Simulation summary

diffusion of the Mo vacancy along the (211) twin boundary in C11b MoSi2; RPBE (remark: not checked against measurements); segregation energy from the same defect in bulk MoSi2 (negative if bound): -0.59 eV